## HfZrC2 (P4/mmm)
r²SCAN results
remark: without LO-TO splitting
highest Γ-point phonon frequency: 567 1/cm